Computed values

- dissociation of adsorbed CH3C(O)CHCCHCH into adsorbed CH3C(O)CHCCHC and H on Ir(111): rev-vdW-DF2 (remark: not checked against measurements) reaction energy (each species adsorbed separately) 0.04 eV
- clean Co(0001) single-crystal surface, ordered monolayer of the alcohol C8H18O (R-OH → RO* + ½ H2, R = octyl): rev-vdW-DF2 (remark: this kind of calculation missed its lab check) packing density with the lowest energy per molecule (out of 3.81, 4.76 and 5.44) 3.81 molecules/nm²
- L12 Ag3In: r2SCAN (remark: not checked against measurements) share of the projected density of states at the Fermi level (Ag s orbitals) 18 %, share of the projected density of states at the Fermi level (Ag p orbitals) 10 %, share of the projected density of states at the Fermi level (Ag d orbitals) 14 %, share of the projected density of states at the Fermi level (In s orbitals) 9 %, share of the projected density of states at the Fermi level (In p orbitals) 49 %
- gas-phase reaction Si(OH)(OtBu)3 + NH3 → Si(NH2)(OH)(OtBu)2 + tBuOH: ωB97M(2)//PBE0-D3(BJ) (remark: not checked against measurements; the barrier from the reactants' complex may be much higher) activation enthalpy at 298 K (one step, from separated reactants) 130.4 kJ/mol
- clean (110) facet of W, Mo(CO)6 adsorbed on a full inhibitor layer of hexafluoroacetylacetone (enol) (bound by Hhfac → C5HO2F6* + ½ H2; 2.0 per nm²), less one molecule per cell,, 1.48 nm² cell, gas at 10 Pa: transition-state theory on rev-vdW-DF2//r²SCAN+rVV10 (remark: not checked against measurements; with estimated vibrations) log10 of the equilibrium fractional coverage by the intact molecule, ignoring reactions (250 °C) 0.0
- gaseous Si(tBu)F3⁺, doublet, cation of: (tert-butyl)trifluorosilane: ωB97X-D3(BJ) Hirshfeld charge on the Si atom 0.72 e, Hirshfeld charge on the tert-butyl ligand 0.65 e, Hirshfeld charge on each F atom -0.12 e, Hirshfeld spin population on the Si atom 0.19, Hirshfeld spin population on the tert-butyl ligand 0.73, Hirshfeld spin population on each F atom 0.03
- β-Si3N4(0001) with 6.0 OH and 6.0 NH per nm², reaction O-H* + Ru(cymene)(chd) → O-Ru(cymene)(chd·H)* (Ru(cymene)(chd) = (1,3-cyclohexadiene)(p-cymene)ruthenium), 1.50 nm² cell, gas at 10 Pa: transition-state theory on optB88-vdW//r²SCAN+rVV10 (remark: r2SCAN+rVV10 missed its lab check on sticking probabilities; a lower path may exist; the product can fall back, so it assumes a further step that takes 1 s; the slab has a lower form) log10 of the net rate per site in s⁻¹, ignoring competing reactions (150 °C) -10.2, log10 of the net rate per site in s⁻¹, ignoring competing reactions (250 °C) -11.4, log10 of the net rate per site in s⁻¹, ignoring competing reactions (350 °C) -12.2, log10 of the net rate per site in s⁻¹, ignoring competing reactions (450 °C) -12.8
- a-InZnO (In:Zn = 1:3), O atom (neighbours Zn at 1.93 Å (which has 4 O), Zn at 1.95 Å (3 O), Zn at 1.95 Å (3 O), In at 2.22 Å (5 O); 2.48 Å from the defect) at an O vacancy (charge +1; the missing O was bonded to 1 In and 3 Zn; nearest metals Zn at 2.0 Å, Zn at 2.2 Å, In at 2.4 Å, Zn at 2.8 Å and Zn at 3.4 Å): HSE06 on r²SCAN geometries (remark: a learned potential made the glass; it may ionize in a larger cell; this form is never the stable one in HSE06) net s spin on the atom (in its PAW sphere) 0.010 electrons, net p spin on the atom (in its PAW sphere) 0.053 electrons
- initially bare wurtzite ZnO(10-10), after replacing 3.0 O per nm² by S, 1.34 nm² cell: r²SCAN+rVV10 (remark: from a provisional projection) mean S-Zn ICOHP (added S bonded to 3 Zn) -2.52 eV, mean S-Zn bond order ICOBI (added S bonded to 3 Zn) 0.43
- a-InGaO (In:Ga = 1:1), O atom (bonded to 2 In and 2 Ga at 2.01 to 2.18 Å), defect-free, quenched sample 1: r2SCAN (remark: such values missed their lab check; a learned potential made the glass; the sign means little, as η is near 1) quadrupole coupling C_Q of ¹⁷O 2.65 MHz, field-gradient asymmetry η 0.98
- NiSi2 (Fm-3m), off-center N on Ni's site: RPBE + defect scattering theory (remark: not checked against measurements; the real crystal may never be dilute in its defects) residual resistivity in the dilute limit 29.9 μΩ cm per at.%
- gas-phase dissociative ionization e⁻ + TiCpH → TiH⁺ + Cp + 2 e⁻: B2GP-PLYP-D3(BJ)//ωB97X-D3(BJ) (remark: not checked against measurements) thermochemical threshold energy at 0 K 11.02 eV
- 5-atom Co cluster on bare Ta-terminated θ-TaN(0001), lowest flat-lying form: PBEsol shortest Co-Co distance within the cluster 2.48 Å, shortest distance to a surface Ta atom 2.39 Å, net Bader charge on the cluster -2.22 e, net Hirshfeld spin moment on the cluster 5.2 μB, adhesion energy against the free cluster frozen in this shape (positive if bound) 17.20 eV
- orthorhombic Li4La3Ge4 (#71), r2SCAN structure, axes a < b < c: r²SCAN + Boltzmann transport with a constant mean free path (remark: not checked against measurements) transverse orbital magnetoresistance Δρ/ρ (averaged over three axes, with field times mean free path at 100 T nm) 2.9 %, transverse orbital magnetoresistance Δρ/ρ (averaged over three axes, with field times mean free path at 1000 T nm) 60 %, longitudinal orbital magnetoresistance Δρ/ρ (averaged over three axes, with field times mean free path at 100 T nm) 1.1 %, longitudinal orbital magnetoresistance Δρ/ρ (averaged over three axes, with field times mean free path at 1000 T nm) 17 %
- the gas-phase dissociation SiH2Me⁺ → SiHMe + H⁺: ωB97M-V//ωB97X-D3(BJ) (remark: not checked against measurements) dissociation energy at 0 K 9.00 eV
- gas-phase dissociative electron attachment e⁻ + YCl2(OMe) → YCl(OMe)⁻ + Cl: r²SCAN-D4//ωB97X-D3(BJ) (remark: not checked against measurements) thermochemical threshold energy at 0 K 4.41 eV
- the reaction CH2OH* → CH2* + OH* on Mo(110): r²SCAN+rVV10//rev-vdW-DF2 (remark: the same calculation in rev-vdW-DF2 missed its lab check) activation barrier from the adsorbed reactant 0.19 eV
- lone In ad-atom directly on GaN(10-10), with no layer in between, unreacted with the surface: rev-vdW-DF2 (remark: the same calculation in r2SCAN+rVV10 missed its lab check) binding energy against the free atom (positive if bound) 2.15 eV
- a-InGaO (In:Ga = 1:5), O atom (bonded to 2 In and 2 Ga at 1.86 to 2.36 Å), defect-free, quenched sample 1: HSE06 on r²SCAN geometries (remark: such values missed their lab check; a learned potential made the glass) quadrupole coupling C_Q of ¹⁷O -3.30 MHz
- cubic IrAl (#221), N interstitial (N_{i}), under 1 bar of N2, if no compound forms: PBEsol on rescaled r²SCAN geometries (remark: not checked against measurements; the real crystal is probably full of vacancies, unlike this ideal one) log10 of the solubility in N atoms per host atom (100 °C) -43.6, log10 of the solubility in N atoms per host atom (400 °C) -25.8, log10 of the solubility in N atoms per host atom (800 °C) -17.5
- (001)-oriented polar orthorhombic Hf0.5Zr0.5O2 (space group Pca2_1) between short-circuited titanium-terminated TiN(111) electrodes, 8 cation planes thick, ordered alloy, rock-salt TiN strained to fit the film, abrupt single-domain model, polarization counted from cubic fluorite, with 1/2 O removed for each outermost cation at its top interface, polarized toward the top interface: r²SCAN+rVV10 (remark: not checked against measurements; the film became distorted at an interface; the reference film became distorted at an interface; includes any change in the interface's reconstruction) energy change from the stoichiometric interface (relative to O2 at 0 K, uncorrected) 5.69 eV per O removed
- the reaction SiBrI2* → SiI2* + Br* on Si-terminated TaSi2(10-12): r²SCAN+rVV10//rev-vdW-DF2 (remark: not checked against measurements) reaction energy (each species adsorbed separately) -0.42 eV
- short-circuited VN/o-HfO2/VN heterostructure (polar Pca2_1 phase, V-terminated electrodes, all layers (111)-oriented), 6 cation planes thick, rock-salt VN strained to fit the film, abrupt single-domain model, polarization counted from cubic fluorite, at the interface that the polarization points toward: r²SCAN+rVV10 (remark: not checked against measurements; the electrode is strained by up to 7.3%; an electrode reconstructed) distance from the film's outermost cations to the electrode's first plane 2.57 Å, buckling of the electrode's first plane 0.27 Å, Bader charge of the nearer half of the electrode 2.27 e/nm², mean Bader charge of the film's outermost O -1.37 e, greatest height of the film's O beyond its outermost cations 1.16 Å
- ferroelectric Pca2_1 Hf0.5Zr0.5O2(001) film sandwiched between W(110) electrodes under short-circuit conditions, 8 cation planes thick, ordered alloy, bcc W strained to fit the film, abrupt single-domain model, polarization counted from cubic fluorite, with 1/2 N added for each outermost cation at its top interface, polarized away from the top interface: LDA on r²SCAN+rVV10 geometries (remark: the same calculation in HSE06 missed its lab check) electron barrier (interface that the polarization points away from) 1.49 eV, electron barrier (interface that the polarization points toward) 1.57 eV, hole barrier (interface that the polarization points away from) 2.51 eV, hole barrier (interface that the polarization points toward) 2.44 eV
- amorphous 1:1:4 indium-gallium-zinc oxide, Ga atom (bonded to 4 O at 1.84 to 1.90 Å), defect-free, quenched sample 1: LAK on r²SCAN geometries (remark: such values missed their lab check; a learned potential made the glass) quadrupole coupling C_Q of ⁷¹Ga 32.7 MHz
- gaseous CoO(OH), name: hydroxooxocobalt: ωB97M-V//ωB97X-D3(BJ) (remark: a ground state's spin is unsure; spin-contaminated) change in the cation's energy on relaxing from the neutral's geometry -0.32 eV
- gas-phase reaction Ir(Me-amd)(CO)2 → Ir(Me-amd)(CO) + CO, Me-amd: N,N'-dimethylacetamidinato: CCSD(T)//PBE0-D3(BJ) (remark: not checked against measurements) bond dissociation enthalpy at 298 K 270.1 kJ/mol
- surface reaction H2O(ads) + O(ads) → 2 OH(ads) on Cu(111): harmonic transition-state theory on rev-vdW-DF2 (remark: this method missed its lab check on barriers) log10 of the backward rate constant in s⁻¹ (300 °C, per site at unit coverages) 9.3
- cubic ruthenium aluminide (RuAl) (#221), (211) slab: rev-vdW-DF2 (remark: not checked against measurements) work function 4.75 eV
- CF adsorbate on the clean (0001) surface of ruthenium, coverage 0.99 per nm², intact: rev-vdW-DF2 (remark: the same calculation in r2SCAN+rVV10 missed its lab check) adsorption energy (negative if bound) -5.42 eV
- an isolated pair of neutral He and Mn atoms, lowest electronic state found, classical scattering by the repulsive part of the potential, by centre-of-mass energy: scalar-relativistic CCSD(T) (remark: not checked against measurements) momentum-transfer cross section (at 100 eV) 1.20 Å², momentum-transfer cross section (at 300 eV) 0.564 Å², momentum-transfer cross section (at 1000 eV) 0.221 Å², momentum-transfer cross section (at 3000 eV) 0.0742 Å²
- reaction Al(N(CH3)2)2* → Al(N(CH3)2)* + N(CH3)2* on Al-terminated Al3Ta(110): RPBE//rev-vdW-DF2 activation barrier from the adsorbed reactant 1.03 eV